Simulation summary

We ran PBEsol on cubic NiHgF3 in Pm-3m (in the ferromagnetic phase) (remark: doubtful) and found that its density of electronic states g(E) within roughly 0.4 eV on either side of the Fermi level is 0.571 states/eV per atom. When Fe3Ni3Se8 in C2/m (-4.5% biaxial strain in the (001) plane) is calculated with optB88-vdW, the density of electronic states g(E) within roughly 0.4 eV on either side of the Fermi level is 0.754 states/eV per atom, the DOS spin polarization near E_F is -13.68 % and the largest atomic spin magnetic moment is 0.751 μB. When cubic SnGe7 in P-43m is calculated with LDA, the Vickers hardness (empirical model) is 7.228 GPa, the longitudinal wave speed c_L in a polycrystal is 4.825 km/s, the v_t (polycrystal) is 2.920 km/s and the Θ_D (elastic) is 337.0 K. When an isolated sheet of TiSSe (ε_yy = +2.4%, other strain components zero, y in-plane and ⊥ shortest lattice vector) is calculated with r²SCAN, the nearest-neighbor distance averaged over all atoms is 2.466 Å, the thickness t measured between outermost atomic centres is 3.061 Å, the shortest Se–neighbor distance in the first coordination shell is 2.574 Å and the maximum first-shell bond length around selenium is 2.581 Å.